r2SCAN+rVV10 predicts that monoclinic Sr5YS6 [C2/m, #12] has a volume-normalised absorption cross-section of a small spherical particle in water over 400–700 nm of 0.91 μm²/μm³ and a volume-normalised absorption cross-section of a small spherical particle in water over 700–1350 nm of 20 μm²/μm³.

DFT (r2SCAN) gives rhombohedral YSc3Rh4 [R-3m, #166] a volume-normalised absorption cross-section of a small spherical particle in water over 400–700 nm of 23 μm²/μm³ and a volume-normalised absorption cross-section of a small spherical particle in water over 700–1350 nm of 6.1 μm²/μm³.

r2SCAN+rVV10 predicts that hexagonal LaRhSb [P63/mmc, #194] has a volume-normalised absorption cross-section of a small spherical particle in water over 400–700 nm of 20 μm²/μm³ and a volume-normalised absorption cross-section of a small spherical particle in water over 700–1350 nm of 8.2 μm²/μm³.

DFT (r2SCAN) predicts that YRhZn [Cmcm] has a volume-normalised absorption cross-section of a small spherical particle in water over 400–700 nm of 17 μm²/μm³ and a volume-normalised absorption cross-section of a small spherical particle in water over 700–1350 nm of 6.4 μm²/μm³.

DFT (r2SCAN) predicts that orthorhombic TiMoSi [Pnma, #62] has a volume-normalised absorption cross-section of a small spherical particle in water over 400–700 nm of 11 μm²/μm³ and a volume-normalised absorption cross-section of a small spherical particle in water over 700–1350 nm of 4.4 μm²/μm³.

DFT (r2SCAN) predicts that trigonal Ta3MnGa2C2 [P3m1, #156] has a volume-normalised absorption cross-section of a small spherical particle in water over 400–700 nm of 12 μm²/μm³ and a volume-normalised absorption cross-section of a small spherical particle in water over 700–1350 nm of 5.1 μm²/μm³.

DFT (r2SCAN) predicts that SrAu11Zn [C2/m] has a volume-normalised absorption cross-section of a small spherical particle in water over 400–700 nm of 27 μm²/μm³ and a volume-normalised absorption cross-section of a small spherical particle in water over 700–1350 nm of 3.3 μm²/μm³.

DFT (r2SCAN) gives tetragonal YIr2In7 [I4/mmm, #139] a volume-normalised absorption cross-section of a small spherical particle in water over 400–700 nm of 18 μm²/μm³ and a volume-normalised absorption cross-section of a small spherical particle in water over 700–1350 nm of 6.6 μm²/μm³.

r2SCAN+rVV10 gives tetragonal La5InS4 [I4/m, #87] a volume-normalised absorption cross-section of a small spherical particle in water over 400–700 nm of 29 μm²/μm³ and a volume-normalised absorption cross-section of a small spherical particle in water over 700–1350 nm of 11 μm²/μm³.

DFT (r2SCAN) predicts that tetragonal Mg3Ag13 [P4mm, #99] has a volume-normalised absorption cross-section of a small spherical particle in water over 400–700 nm of 34 μm²/μm³ and a volume-normalised absorption cross-section of a small spherical particle in water over 700–1350 nm of 0.59 μm²/μm³.

r2SCAN+rVV10 predicts that monoclinic Sn4SbAsSe2 [P2/m, #10] has a volume-normalised absorption cross-section of a small spherical particle in water over 400–700 nm of 8.8 μm²/μm³ and a volume-normalised absorption cross-section of a small spherical particle in water over 700–1350 nm of 4.1 μm²/μm³.

DFT (r2SCAN) gives tetragonal Ti8RhPd3 [P4/mmm, #123] a volume-normalised absorption cross-section of a small spherical particle in water over 400–700 nm of 15 μm²/μm³ and a volume-normalised absorption cross-section of a small spherical particle in water over 700–1350 nm of 3.9 μm²/μm³.

DFT (r2SCAN) gives Pd2InBi [P4/mmm] a volume-normalised absorption cross-section of a small spherical particle in water over 400–700 nm of 16 μm²/μm³ and a volume-normalised absorption cross-section of a small spherical particle in water over 700–1350 nm of 5.6 μm²/μm³.

DFT (r2SCAN) predicts that rhombohedral LaMg2Au2Zn2 [R-3m, #166] has a volume-normalised absorption cross-section of a small spherical particle in water over 400–700 nm of 26 μm²/μm³ and a volume-normalised absorption cross-section of a small spherical particle in water over 700–1350 nm of 5.7 μm²/μm³.

DFT (r2SCAN) gives tetragonal SrNiZn2Ga [P4/mmm, #123] a volume-normalised absorption cross-section of a small spherical particle in water over 400–700 nm of 12 μm²/μm³ and a volume-normalised absorption cross-section of a small spherical particle in water over 700–1350 nm of 5.7 μm²/μm³.

DFT (r2SCAN) predicts that Nb3InSn [P21/m] has a volume-normalised absorption cross-section of a small spherical particle in water over 400–700 nm of 11 μm²/μm³ and a volume-normalised absorption cross-section of a small spherical particle in water over 700–1350 nm of 4.6 μm²/μm³.

DFT (r2SCAN) predicts that orthorhombic CoPt2 [Immm, #71] has a volume-normalised absorption cross-section of a small spherical particle in water over 400–700 nm of 12 μm²/μm³ and a volume-normalised absorption cross-section of a small spherical particle in water over 700–1350 nm of 3.1 μm²/μm³.

DFT (r2SCAN) predicts that monoclinic Sc3HfZr2N6 [C2/m, #12] has a volume-normalised absorption cross-section of a small spherical particle in water over 400–700 nm of 42 μm²/μm³ and a volume-normalised absorption cross-section of a small spherical particle in water over 700–1350 nm of 3.4 μm²/μm³.

DFT (r2SCAN) predicts that Na2ZnGe [Cmcm] has a volume-normalised absorption cross-section of a small spherical particle in water over 400–700 nm of 11 μm²/μm³ and a volume-normalised absorption cross-section of a small spherical particle in water over 700–1350 nm of 1.6 μm²/μm³.

DFT (r2SCAN) gives HfZrTa2Si2 [I4mm] a volume-normalised absorption cross-section of a small spherical particle in water over 400–700 nm of 14 μm²/μm³ and a volume-normalised absorption cross-section of a small spherical particle in water over 700–1350 nm of 4.8 μm²/μm³.

DFT (r2SCAN) gives monoclinic Hf2ZnP [P21/m, #11] a volume-normalised absorption cross-section of a small spherical particle in water over 400–700 nm of 13 μm²/μm³ and a volume-normalised absorption cross-section of a small spherical particle in water over 700–1350 nm of 5.9 μm²/μm³.

DFT (r2SCAN) gives monoclinic Hf6C5O [C2/m, #12] a volume-normalised absorption cross-section of a small spherical particle in water over 400–700 nm of 16 μm²/μm³ and a volume-normalised absorption cross-section of a small spherical particle in water over 700–1350 nm of 14 μm²/μm³.

DFT (r2SCAN) gives cubic Sc4RhAl12 [Im-3m, #229] a volume-normalised absorption cross-section of a small spherical particle in water over 400–700 nm of 13 μm²/μm³ and a volume-normalised absorption cross-section of a small spherical particle in water over 700–1350 nm of 4.6 μm²/μm³.

DFT (r2SCAN) gives Sr2NiAs2 [C2/m] a volume-normalised absorption cross-section of a small spherical particle in water over 400–700 nm of 19 μm²/μm³ and a volume-normalised absorption cross-section of a small spherical particle in water over 700–1350 nm of 6.5 μm²/μm³.